Sr2PtAgSn2 (space group Pmc21) by DFT-r2SCAN → bulk modulus K 61 GPa